DFT-HSE06 predicts that the (110) surface of Ru2RhNi2Al5 in P4mm (4.2 Å film) has a calculated electronic band gap of 0.00 eV. DFT-r2SCAN predicts that a neutral As vacancy in Ta3As in P1 (32-atom cell, As-rich) has a formation energy E_f of 3.46 eV. DFT-r2SCAN gives La3Cu in Imm2 a D(E) averaged from about 0.4 eV below to about 0.4 eV above EF of 1.168 states/eV per atom. MACE-MPA-0 (machine-learned potential) predicts that Sr6S5Se in C2/m has a G_Hill of 31.53 GPa, a Young's modulus (Voigt–Reuss–Hill average) of 77.12 GPa, a polycrystalline Poisson's ratio ν (Hill average) of 0.223, a polycrystalline longitudinal sound velocity of 4.871 km/s, a polycrystalline shear wave velocity of 2.909 km/s and a Debye characteristic temperature from elastic data of 314.1 K. SG4 predicts that La2Cu2Al3Ga3 in C2 has a formation energy per atom of -0.57 eV per atom. DFT-HSE06 predicts that the YScGe2 (010) surface in Pmc21 (11.1 Å film) has a D(E) averaged from about 0.2 eV below to about 0.2 eV above EF of 0.495 states/eV per atom. PBEsol+U predicts that TiMnO4 in P2/c (remark: not the ground state) has a magnetic moment per atom of 0.50 μB/atom. DFT-r2SCAN gives CaMgHg2As2 in P1 a volume of 24.8 Å³/atom. r2SCAN+D3(BJ) predicts that the (111) surface of VRh3 in Pm-3m (4.3 Å film) has a work function φ of 4.97 eV. rev-vdW-DF2 gives a two-dimensional (2D) nanosheet of Sb4S3Se3 in Pmc21 (1 layer) (remark: doubtful) a valence band maximum below the vacuum level of 5.65 eV. DFT-PBEsol predicts that the KBr2 (010) surface in C2/m (7.4 Å film) has a conduction band minimum below the vacuum level of 3.76 eV. DFT-r2SCAN gives the Ni6Zn2N (111) surface in Fm-3m (12.5 Å film) a work function φ of 5.29 eV. DFT-r2SCAN gives a sulfur-on-iodine substitution (next to 2 Ca and 1 Sr) in a sheet of Sr2CaI6 (1 in 18) a conduction band minimum below the vacuum level of 5.47 eV. MS1 gives La4Se3S5 in P1 a me* of 0.43 mₑ. MACE-MPA-0 (machine-learned potential) gives the neutral molybdenum vacancy (next to 2 Cr, 8 Ir and 2 Mo) in Mo2CrIr5 in Amm2 (32-atom cell, from the pure elements) a formation energy E_f of 2.45 eV. DFT (LDA) gives a film with its surfaces parallel to the (001) planes of BaRhIn2 (about 8 Å thick, with Al for the outermost In) a work function φ of 3.80 eV. HSE06+D3(BJ) predicts that the neutral tin vacancy (site 2 of 5) in Sn5S6Se4 in P3m1 (45-atom cell, from the pure elements) (remark: doubtful: it includes the strain energy of another functional's geometry) has a formation energy E_f of 3.18 eV. SevenNet-l3i5 (machine-learned potential) predicts that Pd substituting for Au in MgYAuCu in F-43m (1 in 8) has a substitution energy of -0.06 eV. DFT (LDA) predicts that the Li2HgSiSe4 (100) surface in I-42m (11.4 Å film) has a valence band maximum below the vacuum level of 4.92 eV. DFT-HSE06 gives the BaSe2S (100) surface in P-421m (14.1 Å film) a valence band maximum below the vacuum level of 5.60 eV. DFT-PBEsol predicts that a film with its surfaces parallel to the (10-10) planes of RhPdAs (about 11 Å thick (on the ordered crystal's own axes), with Ni for the outermost Pd) has a D(E) averaged from about 0.2 eV below to about 0.2 eV above EF of 0.441 states/eV per atom. r2SCAN+D3(BJ) gives the Hf2Ta2CN3 (11-20) surface in P-3m1 (7.7 Å film) a work function φ of 4.25 eV. DFT-PBEsol gives the (110) surface of Nb2W6Mo3 in C2/m (13.2 Å film) a work function φ of 4.44 eV. DFT-PBEsol predicts that Y3BiC6N12 in R3 has a volume of 16.4 Å³/atom.